{"compound": "ordered Cs1.5Rb0.5HfO3", "space_group": "Ama2", "system": "temperature: 300", "method": "HSE06", "κL along c at 300 K (HSE06, phonon BTE) [W/mK]": 0.63}
{"compound": "3R-YCuO2", "system": "temperature: 300", "method": "HSE06", "κL along c at 300 K (HSE06, phonon BTE) [W/mK]": 36.98}